Simulation summary

Formula & System & Functional & Remark & Result \\
\hline
Mo(C$_6$H$_6$)$_2$-treated amorphous TiO$_2$ (4.1 OH/nm², Mo(C$_6$H$_6$) adsorbed, C$_6$H$_6$ released) & reaction Mo(C6H6)* + H2 → Mo(H2)* + C6H6 (with the co-reactant's H-H bond parted), lateral cell area: 1.46 nm² & r2SCAN+rVV10 & one patch of a glass that a learned potential made; the precursor's own reaction is doubtful & Mo-H distance at the transition state (a bond that the reaction forms) 1.68 Å; Mo-C distance at the transition state (a bond that the reaction breaks, shortest of 6) 2.38 Å; Mo-C distance at the transition state (a bond that the reaction breaks, longest of 6) 2.67 Å; lower bound on the transition state's imaginary frequency 112 cm-1; zero-point correction to the transition-state energy (relative to the separated reactants) 0.14 eV \\
β-Si3N4(0001) with 6.0 OH and 6.0 NH per nm², carrying the product of O-H* + Mo(MeCp)(CO)2(NO) → O-Mo(CO)2(NO)* + MeCpH & reaction Mo(CO)2(NO)* + H2 → Mo(CO)(NO)(H2)* + CO, 1.50 nm² cell & r2SCAN+rVV10 & the precursor's own reaction is doubtful; the saddle may be that of another motion; the slab has a lower form & Mo-H distance at the transition state (a bond that the reaction forms) 1.79 Å; Mo-C distance at the transition state (a bond that the reaction breaks) 3.96 Å; lower bound on the transition state's imaginary frequency 29 cm-1; zero-point correction to the transition-state energy (relative to the separated reactants) 0.11 eV \\